{"formula": "H_i in amorphous InGaZnO4 with a low mass density of 5.53 g/cm³", "case": "H in a hydroxyl, charge state q = -1, hydroxyl O attached to Zn at 1.96 Å and to In at 2.12 Å, next O 2.27 Å from this H", "xc": "r2SCAN meta-GGA", "remark": "a learned potential made the glass; this method's wavenumbers just missed their lab check", "harmonic O–H bond-stretching wavenumber [cm-1]": 3710, "d_O-H [Å]": 0.967, "H Bader charge [e]": 0.56}